Calculated properties

Calculations on the (100) facet of S4SnY5 (I4/m) (13.3-Å-thick slab) with HSE06 yield a calculated energy gap of 0.0 eV.
Calculations on a Na-for-Al substitution (Na_Al) in chalcopyrite silver aluminum selenide (Na doping level: 25%) with r2SCAN (remark: doubtful: the moment doesn't fit the electron count, so bands are partly filled on this k-mesh) yield a total spin magnetic moment of the cell of 0.546 Bohr magnetons and a max. atomic spin moment ms of 0.099 Bohr magnetons.
With PBEsol, we obtain for the (010) facet of Bi2Ge2Se5 (Cm) (11.5-Å-thick slab) an electron affinity χ of 3.9 eV.
With r2SCAN+rVV10, we obtain for O substituting for F (1-fold site) in PdF4 (Fdd2) (3.12% O) a total spin magnetic moment of the cell of 1 Bohr magnetons and a max. atomic spin moment ms of 0.845 Bohr magnetons.
Calculations on CdO6Sn2Zn (R32) with MACE-MPA-0 (machine-learned potential) yield a volume per atom of 12 Å³/atom.
Calculations on a neutral Pd vacancy in PdAu3Ag5Sn3 (P3m1) (48-atom cell, from the pure elements) with r2SCAN+SOC (remark: doubtful: it includes the strain energy of another functional's geometry) yield a formation enthalpy of 1.0 eV.
Calculations on HgMg3Se2Te2 (Amm2) with MACE-MPA-0 (machine-learned potential) yield a bulk modulus B0 of 39 GPa.
With r2SCAN, we obtain for Cu5PtSc6 (Cmmm) a unit-cell edge length a of 4.578 Å, a unit-cell edge length b of 13.78 Å and a lattice constant c of 6.494 Å.